DFT results

We ran SCAN on monoclinic La1 O6 Sc2 Y1 (Pm, No. 6) (remark: doubtful) and found that its CBM effective mass is 1.10 mₑ. When chalcopyrite ZnSnP2 is calculated with revPBE+D3(BJ), the CBM effective mass is 0.09 mₑ. We ran DFT-PBE on triclinic Ge1 N4 O1 Se1 Si3 (P1, No. 1) (biaxially strained by -1.5% in the (100) plane) and found that its CBM effective mass is 0.71 mₑ. We ran DFT-PBEsol on triclinic As2 Ga1 In5 P4 (P1, No. 1) ([010] axis strained uniaxially by -1%) and found that its CBM effective mass is 0.04 mₑ. We ran AM05 on monoclinic Cs2 N1 O6 P1 (Pm, No. 6) and found that its CBM effective mass is 1.23 mₑ. We ran DFT-r2SCAN on tetragonal Al2 Ca1 Hf1 O6 (I-42m, No. 121) and found that its CBM effective mass is 1.03 mₑ. We ran optB86b-vdW on orthorhombic Al1 Cd1 In1 O4 (Imma, No. 74) (biaxially strained by +1.5% in the (001) plane) and found that its CBM effective mass is 0.21 mₑ. When tetragonal Ge1 La1 O8 Si1 Ta1 (I-4m2, No. 119) ((100)-plane biaxial strain: +1.5%, cell clamped out of plane) is calculated with DFT-PBE (remark: doubtful), the CBM effective mass is 2.34 mₑ. We ran DFT-r2SCAN on rhombohedral Al1 O3 Sc1 (R3c, No. 161) and found that its CBM effective mass is 3.38 mₑ. When orthorhombic ordered Ba0.5Sr0.5ZrO3 (Pmm2, No. 25) is calculated with DFT (LDA), the CBM effective mass is 0.55 mₑ. We ran vdW-DF-C09 on rhombohedral Mn1 S3 Sb1 (R-3, No. 148) (remark: doubtful: the gap is so narrow that the bands may be inverted) and found that its CBM effective mass is 0.78 mₑ. We ran DFT-PBEsol on orthorhombic ordered Ba0.5Sr0.5TiO3 (Amm2, No. 38) (biaxially strained by +0.5% in the (010) plane) and found that its CBM effective mass is 0.64 mₑ. We ran DFT-PBE on monoclinic Na2 O4 Si1 Zn1 (Pc, No. 7) (biaxially strained by +2.4% in the (001) plane) and found that its CBM effective mass is 0.42 mₑ. We ran DFT-PBEsol on tetragonal Cl6 Cs2 In1 Li1 (P4/mmm, No. 123) (biaxially strained by -1.6% in the (001) plane) (remark: doubtful: the differences between the cells may be largely numerical noise or rounding) and found that its CBM effective mass is 0.60 mₑ. We ran revTPSS on HfZr2TiO8 (I-4) (+1% uniaxial strain along [001]) and found that its CBM effective mass is 2.77 mₑ. When orthorhombic Ba2 O6 Sc1 Ta1 (Amm2, No. 38) (in the unit cell of ScPb2TaO6) is calculated with DFT-r2SCAN, the CBM effective mass is 0.72 mₑ.